We ran LAK on r2SCAN geometries on an O atom (bonded to 3 In and 1 Zn; 3.93 Å from the defect) at interstitial H (charge -1; as H on metal; nearest metals Zn at 1.6 Å, Ga at 1.8 Å, Ga at 2.7 Å, In at 3.1 Å and Ga at 3.3 Å) in amorphous InGaZnO4 (remark: such values missed their lab check; a learned potential made the glass; usually not the lowest form at this charge) and found that its ¹⁷O quadrupolar coupling constant C_Q is -2.83 MHz.

When an O atom (bonded to 3 In and 1 Ga; 3.93 Å from the defect) at interstitial H (charge +1; as a hydroxyl; nearest metals In at 2.6 Å, In at 2.6 Å, Ga at 2.8 Å, In at 2.8 Å and In at 3.2 Å) in amorphous In-Ga oxide (In:Ga = 3:1) is calculated with LAK on r2SCAN geometries (remark: such values missed their lab check; a learned potential made the glass; includes a lasting rearrangement of the glass), the ¹⁷O quadrupolar coupling constant C_Q is 1.64 MHz.

When an O atom (bonded to 2 Ga and 1 Zn; 2.84 Å from the defect) at an O vacancy (charge 0; the missing O was bonded to 3 Ga; nearest metals Ga at 1.6 Å, Ga at 1.6 Å, Ga at 2.3 Å, Ga at 3.3 Å and Ga at 3.7 Å) in amorphous oxide of Ga and Zn in the atomic ratio 5:1 is calculated with r2SCAN meta-GGA (remark: such values missed their lab check; a learned potential made the glass), the ¹⁷O quadrupolar coupling constant C_Q is 5.58 MHz and the asymmetry parameter η of the electric field gradient tensor is 0.70.

When an O atom (bonded to 3 In and 1 Zn at 2.02 to 2.20 Å) in amorphous mixed oxide of indium, gallium and zinc in the atomic proportions 5:1:3 (defect-free, quenched sample 3) is calculated with LAK on r2SCAN geometries (remark: such values missed their lab check; a learned potential made the glass), the ¹⁷O quadrupolar coupling constant C_Q is 2.64 MHz.